First-principles data

r²SCAN+D3(BJ) predicts that Pt₃Se₄Te₂ (#146) has a density of states N(E) averaged over approximately E_F ± 0.4 eV of 0.290 states/eV per atom.

PBEsol gives S_P in Ni₂PO₅ (#70) (substituted fraction x = 1/4) a density of states N(E) averaged over approximately E_F ± 0.4 eV of 0.221 states/eV per atom, a total spin magnetic moment of the cell of 0.001 μ_B and a largest on-site spin moment of 1.310 μ_B.

r2SCAN predicts that v_Nb (q = 0) (site 1 of 3) in Nb₃WV₂C₆ (#6) (supercell of 24 atoms) has a density of states N(E) averaged over approximately E_F ± 0.4 eV of 0.390 states/eV per atom.

HSE03 predicts that V_Ni (q = 0) (12-fold site) in dinickel silicide (Ni₂Si) (#59) (supercell of 36 atoms) has a density of states N(E) averaged over approximately E_F ± 0.4 eV of 0.273 states/eV per atom.

v2-sregTM predicts that gersdorffite (nickel arsenic sulfide) (#198) has a density of states N(E) averaged over approximately E_F ± 0.4 eV of 0.510 states/eV per atom.

HSE06 predicts that Ge_Ti (q = 0) (site 1 of 2) in Ti₃NbGe₈ (#21) (supercell of 24 atoms) has a density of states N(E) averaged over approximately E_F ± 0.4 eV of 0.295 states/eV per atom.

GAM gives V_Ga (q = 0) in Fe₂NiGa (#123) (supercell of 32 atoms) a density of states N(E) averaged over approximately E_F ± 0.4 eV of 0.772 states/eV per atom, a near-E_F spin polarization of -61.46 %, a total spin magnetic moment of the cell of 44.56 μ_B and a largest on-site spin moment of 2.735 μ_B.

r2SCAN gives Zr5Pb3Sb (P63/mcm) a density of states N(E) averaged over approximately E_F ± 0.4 eV of 0.469 states/eV per atom.

LDA gives Zn substituting for Cu in CaY2Cu (P4/mmm) (1 in 8) a density of states N(E) averaged over approximately E_F ± 0.4 eV of 1.303 states/eV per atom.

PBEsol predicts that Ga_Pt in PdPtSn (#189) (substituted fraction x = 1/9) has a density of states N(E) averaged over approximately E_F ± 0.4 eV of 0.287 states/eV per atom.

SG4 gives SnZrNb₂S₈ (#10) a density of states N(E) averaged over approximately E_F ± 0.4 eV of 0.432 states/eV per atom.

HSE06 predicts that a neutral As vacancy in Sc3As2Te (P63/mmc) (48-atom cell) has a density of states N(E) averaged over approximately E_F ± 0.4 eV of 0.296 states/eV per atom.

r2SCAN gives V_Ti (q = 0) (site 2 of 3) in ZrTi₃Pt₄Si₄ (#6) (supercell of 24 atoms) a density of states N(E) averaged over approximately E_F ± 0.4 eV of 0.502 states/eV per atom.

HSE06 gives Cl substituting for S in lautite (CuAsS) (Pnma) (1 in 8) a density of states N(E) averaged over approximately E_F ± 0.4 eV of 0.139 states/eV per atom.

WC gives Au substituting for Al in MnAl12 (Im-3) (8.33% Au) a density of states N(E) averaged over approximately E_F ± 0.4 eV of 0.437 states/eV per atom.

r2SCAN predicts that Pd_Ni in ZrNi₂Si₂ (#139) (substituted fraction x = 1/10) has a density of states N(E) averaged over approximately E_F ± 0.4 eV of 0.573 states/eV per atom.